Task: estimate the optB88-vdW result for monoclinic Mg₂Cd₂Zn₂Se₅S in #5 (remark: doubtful: it includes the strain energy of another functional's geometry).
Answer: energy of mixing from MgCdZnS3 and MgCdZnSe3 in the Imm2 structure -0.546 meV/atom